Heusler MgPd₂In, fixed TiPd₂In cell by r2SCAN+SOC → density of states within about 0.2 eV of the Fermi level 0.359 states/eV per atom
AgGaSe₂ in No. 156 by DFT-LDA → density of states within about 0.2 eV of the Fermi level 0.242 states/eV per atom, mean Fermi velocity 2.393 10⁵ m/s
SrTiSb in No. 139, biaxially strained by -0.5% in the (110) plane by r2SCAN+SOC → density of states within about 0.2 eV of the Fermi level 0.965 states/eV per atom, energy relative to the unstrained cell 0.470 meV/atom, mean in-plane stress, positive in tension -0.562 GPa
Ta₈Ag in No. 139 by r2SCAN+D3(BJ)-ATM+SOC → density of states within about 0.2 eV of the Fermi level 0.821 states/eV per atom
Au₂AgIn₂Sn in No. 115, biaxially strained by -0.75% in the (001) plane by r2SCAN meta-GGA → density of states within about 0.2 eV of the Fermi level 0.334 states/eV per atom, mean in-plane stress, positive in tension -0.309 GPa
Y₂Cu₂Ga in No. 65 by DFT-LDA → density of states within about 0.2 eV of the Fermi level 0.737 states/eV per atom
ZnGa3 in I4/mmm by HSE12 → density of states within about 0.2 eV of the Fermi level 0.311 states/eV per atom, mean Fermi velocity 16.89 10⁵ m/s
InGa₃AsBi₃ in No. 160 by optB88-vdW → density of states within about 0.2 eV of the Fermi level 0.134 states/eV per atom
LaAg₂Ga₂ in No. 139 by DFT (PBEsol) → density of states within about 0.2 eV of the Fermi level 0.562 states/eV per atom
CaLa₂Hg₃ in No. 123 by HISS → density of states within about 0.2 eV of the Fermi level 0.646 states/eV per atom
ZrRuRhGa in No. 216, +2.25% [110]/[001] shear strain by BEEF-vdW → density of states within about 0.2 eV of the Fermi level 0.108 states/eV per atom, energy relative to the unstrained cell 2.135 meV/atom, shear stress 1.960 GPa
YbRu₂P₂ in No. 139 by DFT-LDA → density of states within about 0.2 eV of the Fermi level 0.298 states/eV per atom
ScTiP2 in R-3m by TM → density of states within about 0.2 eV of the Fermi level 0.499 states/eV per atom, mean Fermi velocity 4.462 10⁵ m/s
HfNb₂Mo₃ in No. 123 by DFT (PBEsol) → density of states within about 0.2 eV of the Fermi level 1.010 states/eV per atom, shear modulus (Hill average) 59.51 GPa, Young's modulus (Hill average) 162.9 GPa, elastic constant C11 331.3 GPa, elastic constant C12 157.3 GPa, elastic constant C13 143.1 GPa
CuAg in No. 191, fixed CuIn cell by DFT (PBEsol) → density of states within about 0.2 eV of the Fermi level 0.323 states/eV per atom
Mg₂InN in No. 194 by DFT (PBEsol) → density of states within about 0.2 eV of the Fermi level 0.280 states/eV per atom, shear modulus (Hill average) 24.21 GPa, Young's modulus (Hill average) 64.48 GPa, elastic constant C11 168.4 GPa, elastic constant C12 46.94 GPa, elastic constant C13 16.94 GPa